formula, space group, functional, density of electronic states g(E) within roughly 0.2 eV on either side of the Fermi level [states/eV per atom], Fermi-surface average of vF [10⁵ m/s]
TaNbCN, "R3m, no. 160", PBEsol, 0.298, 7.869